Task: estimate the r²SCAN+rVV10 result for tetragonal AgCuGaInTe$_{4}$ (I-4).
Answer: energy above hull 5 meV/atom, cohesive energy 3.19 eV/atom, density 6.00 g/cm³ and formation energy with spin-orbit coupling -0.310 eV/atom

Q: What does r2SCAN give for rhombohedral Ba$_{3}$LaO$_{6}$Rh (R-3c)?
A: The energy above hull is 0.0 meV/atom, the cohesive energy is 5.64 eV/atom and the density is 6.74 g/cm³.

Q: What does r2SCAN give for tetragonal Ba$_{3}$Cl$_{2}$In$_{2}$O$_{5}$ (I4/mmm)?
A: The energy above hull is 0.0 meV/atom, the cohesive energy is 4.83 eV/atom and the density is 5.79 g/cm³.

Q: What does r2SCAN give for triclinic N$_{4}$Sr$_{4}$Zr (P-1)?
A: The energy above hull is 0.0 meV/atom, the cohesive energy is 4.69 eV/atom and the density is 4.65 g/cm³.